DFT results

When cubic RhYBa2O6 [Fm-3m] is calculated with r²SCAN, the shear modulus of elasticity is 77.6 GPa, the Young's modulus E is 198 GPa, the Poisson's ratio ν is 0.28, the density ρ is 6.45 g/cm^3, the modulus of hydrostatic compression is 147 GPa and the A_U is 0.31.

When monoclinic C14H8Cl2N2O2 [P2_1/c] is calculated with r²SCAN+rVV10, the average volume of carbon atoms by Bader partitioning is 9.8 Å3, the average volume of hydrogen atoms by Bader partitioning is 6.0 Å3, the average volume of oxygen atoms by Bader partitioning is 18.3 Å3, the average volume of nitrogen atoms by Bader partitioning is 13.9 Å3 and the average volume of chlorine atoms by Bader partitioning is 28.3 Å3.

We ran r²SCAN on tetragonal SrTe3O8 [P4_2/m] and found that its electric field gradient (EFG) V_zz at strontium nuclei is 0.90 ×10²¹ V/m², its asymmetry parameter η of the Sr EFG tensor is 0.00, its absolute value of the nuclear quadrupole coupling constant of strontium is 6.62 MHz and its highest nuclear quadrupole resonance frequency of strontium is 1.10 MHz.

When Y2AuC [P63/mmc] is calculated with r²SCAN, the theoretical E_gap is 0.00 eV.